DFT results

3C-SiC [F-43m], Mo on C's site, charge +2, Mo relaxed off the site, no free-carrier scattering, 1e20 defects/cm³ by HSE06 (partly with r²SCAN force constants) + T-matrix and Boltzmann transport (remark: the same calculation in r2SCAN missed its lab check on dopants that give free carriers; the defect's scattering is probably a little low; from a small supercell, whose images affect the defect strongly) => mean phonon-defect scattering rate (2 THz) 1.9 ns⁻¹, mean phonon-defect scattering rate (3 THz) 57 ns⁻¹, mean phonon-defect scattering rate (4 THz) 310 ns⁻¹, mean phonon-defect scattering rate (6 THz) 180 ns⁻¹, mean phonon-defect scattering rate (8 THz) 190 ns⁻¹, mean phonon-defect scattering rate (12 THz) 150 ns⁻¹
cubic diamond (C), $\mathrm{Si_{i}}$, charge state 0, 2 unpaired spins, defect concentration 1e20 cm⁻³ by r²SCAN + T-matrix and Boltzmann transport (remark: this method missed its lab check; leaves out scattering by the defect's spin or reorientation) => mean phonon-defect scattering rate (4 THz) 1.3 ns⁻¹, mean phonon-defect scattering rate (6 THz) 10 ns⁻¹, mean phonon-defect scattering rate (8 THz) 97 ns⁻¹, mean phonon-defect scattering rate (12 THz) 260 ns⁻¹, mean phonon-defect scattering rate (16 THz) 230 ns⁻¹, mean phonon-defect scattering rate (24 THz) 140 ns⁻¹